Simulation summary

compound & space group & case & theory & result \\
\hline
Hf2RuN & Immm, No. 71 & - & r²SCAN & density of states within about 0.2 eV of the Fermi level 0.709 states/eV per atom; mean Fermi velocity 3.165 10⁵ m/s; shear modulus (Hill average) 82.28 GPa; Young's modulus (Hill average) 213.2 GPa; Poisson's ratio (Hill average) 0.295; longitudinal speed of sound in a polycrystal 4.753 km/s \\
Ti3HfC3N & Amm2, No. 38 & - & r2SCAN+D3(BJ)-ATM+SOC & density of states within about 0.2 eV of the Fermi level 0.211 states/eV per atom \\
Ta2Nb7 & C2/m, No. 12 & (100) biaxial strain, ε = +1% & optB88-vdW & density of states within about 0.2 eV of the Fermi level 1.487 states/eV per atom \\
MoOBr2I2 & C2/m, No. 12 & - & LDA & density of states within about 0.2 eV of the Fermi level 0.317 states/eV per atom \\